First-principles data

According to r2SCAN+SOC, Ru7Ga3 in C2/m has a density of states within about 0.2 eV of the Fermi energy of 0.758 states/eV per atom.